According to transition-state theory on HSE06-D3(BJ)//r2SCAN+rVV10, the reaction C2H4(g) → C2H4* (addition to dangling bonds; one C atom bonds to each site) at the two atoms of one dimer (bare Si and bare Si) on clean Si(001)-2x1 (2.36 nm² surface cell) (remark: r2SCAN+rVV10 missed its lab check on barriers) has a log10 of the reaction rate per free site in s⁻¹ from the gas at 1 Torr and 1000 °C of 4.6, a log₁₀ of the first-order rate constant for reaction from the adsorbed state, in s⁻¹, at 400 °C of 11.5, a log₁₀ of the first-order rate constant for reaction from the adsorbed state, in s⁻¹, at 600 °C of 11.7, a log₁₀ of the first-order rate constant for reaction from the adsorbed state, in s⁻¹, at 800 °C of 11.8 and a log₁₀ of the first-order rate constant for reaction from the adsorbed state, in s⁻¹, at 1000 °C of 11.9.
According to transition-state theory on ωB97M-V//r2SCAN+rVV10 with a CCSD(T) cluster correction, the etch step (*O)2(*S)SiF + H(g) → (*O)(*S)SiF• + *OH (H• breaking the Si-O back bond, from the O side; S in place of one of the site's O neighbours) on SiO2(101) (α-cristobalite) with a surface hydroxyl density of 4.9 nm⁻² in the form of single silanols (1.63 nm² surface cell) (remark: this method missed its lab check on barriers; a lower path may exist; semilocal DFT tends to lower or remove radicals' barriers) has a log10 of the reaction rate per free site (s⁻¹) from the gas at 1 Torr and 25 °C of -27.1, a log10 of the reaction rate per free site (s⁻¹) from the gas at 1 Torr and 250 °C of -13.2 and a log10 of the reaction rate per free site (s⁻¹) from the gas at 1 Torr and 600 °C of -5.9.